Formula  Case  Functional  Remark  Result
amorphous In-Ga-Zn oxide (In:Ga:Zn = 1:3:6)  O atom (neighbours Ga at 1.85 Å (which has 3 O), Ga at 1.86 Å (4 O), Zn at 2.08 Å (4 O); 2.98 Å from the defect) at an O vacancy (charge +1; the missing O was bonded to 2 Ga and 2 Zn; nearest metals Ga at 1.9 Å, Zn at 2.4 Å, Zn at 2.4 Å, Ga at 2.7 Å and Ga at 3.5 Å)  HSE06 on r2SCAN geometries  not checked against measurements; a learned potential made the glass; this form is never the stable one in HSE06  oxygen-17 isotropic hyperfine coupling (HFC) -54.5 MHz; smallest-magnitude principal component of the oxygen-17 hyperfine interaction -41.8 MHz; intermediate-magnitude principal component of the oxygen-17 hyperfine interaction -42.8 MHz; largest-magnitude principal value of the ¹⁷O hyperfine tensor -79.0 MHz
hydroxylated monoclinic ZrO₂ (1̄11) surface with a bridging OH density of 4.5 nm⁻²  reaction C6H11O* + H* → C6H12O at a full inhibitor layer of 3-hexyne (bound by hexyne + H* → C6H11*; 3.0 per nm²), surface cell area 1.33 nm²  rev-vdW-DF2//r2SCAN+rVV10  r2SCAN+rVV10 missed its lab check on layers' densities and losses  activation energy barrier 1.11 eV; reaction energy before product desorption 0.97 eV; reaction energy to the separated products 1.99 eV; desorption energy of the gaseous by-product 1.02 eV
the gas-phase addition CrO2Cl2 + NH3 → CrO(NH2)(OH)Cl2  -  ωB97X-D3(BJ)  -  Hirshfeld partial charge on the Cr atom of the first reactant 0.70 e; second reactant's reacting H–N bond length 1.01 Å; Mayer bond order of the reacting H-N bond in the second reactant 1.00
gas-phase reaction NbEtF4 → NbF4 + Et  -  CCSD(T)//PBE0-D3(BJ)  not checked against measurements  BDE at 298 K 223.5 kJ mol⁻¹
gaseous SnEtCl  name: chloro(ethyl)tin  binary-encounter-Bethe (BEB) theory on Hartree-Fock orbitals with an ωB97M-V threshold  not checked against measurements  Maxwellian EII rate coefficient at kT_e = 2 eV 5.7e-16 m³/s; Maxwellian EII rate coefficient at kT_e = 3 eV 3.9e-15 m³/s; Maxwellian EII rate coefficient at kT_e = 5 eV 2.2e-14 m³/s; Maxwellian EII rate coefficient at kT_e = 10 eV 1e-13 m³/s
hydroxylated hexagonal La₂O₃(0001) surface with 10.0 OH/nm²  reaction O-H* + Hf(NMe2)4 → O-Hf(NMe2)3* + HNMe2 (first ligand exchange), 1.20 nm² supercell  r2SCAN+rVV10  -  ZPE correction to the activation barrier, relative to the adsorbed state -0.06 eV; ΔE_ZPE of the TS with respect to the separated reactants -0.06 eV; ZPE(adsorbed state before reaction) − ZPE(separated reactants) 0.00 eV; ΔZPE of reaction (separated reactants → separated products) 0.08 eV
beta-silicon nitride  silicon self-interstitial (Siᵢ), M_tot = 1 μ_B at q = +1, M_tot = 0 μ_B at q = 0  DD-r2SCAN  the spin is unsure  total mass-weighted distortion ΔQ (+1/0) 3.41 amu^½ Å; maximum ionic displacement between the +1 and 0 charge states 0.47 Å
the reaction TiHBr3* + H* → TiBr3* + H2* on Al-terminated Al3Ti(110)  -  harmonic transition-state theory on RPBE//rev-vdW-DF2  the saddle is only one stage's, and another may be higher; DFT didn't follow the whole path  200 °C forward rate constant per site at unit coverages, log10(k/s⁻¹) 5.2; 300 °C forward rate constant per site at unit coverages, log10(k/s⁻¹) 6.7; 400 °C forward rate constant per site at unit coverages, log10(k/s⁻¹) 7.7